Calculated properties

compound; functional; remark; ΔE_sub of Si relative to the most stable Si state there [eV]; energy of the Si interstitial/interstitialcy relative to the lowest-energy Si configuration there [eV]
silicon migration along a Σ5 [001](310) symmetric tilt grain boundary of bcc-Mo; PBEsol; the same calculation in r2SCAN missed its lab check; 0.00; 0.50